* monoclinic HfO2 (space group P21/c), Ba on Hf's site next to interstitial Cu, charge +1, spin 1, about C1 symmetry, nucleus: Cu with 4 O at 1.90 to 1.93 Å and 2 Hf at 2.55 to 2.56 Å, part of the defect and with the most spin: r²SCAN on HSE06 geometries (remark: transition-metal guests' couplings missed their lab check; the orbital term is left out, and may be large) axial hyperfine parameter b of copper-63 (A∥ = a_iso + 2b) -111 MHz
* wurtzite ZnO, (Cu_Zn–Sn_Zn) defect complex, charge +2, spin 1/2, about C1 symmetry, nucleus: Cu with 4 O at 1.89 to 2.30 Å, part of the defect and with the most spin: DD-PBE0 on HSE06 geometries (remark: transition-metal guests' couplings missed their lab check; the orbital term is left out, and may be large) axial hyperfine parameter b of copper-63 (A∥ = a_iso + 2b) -282 MHz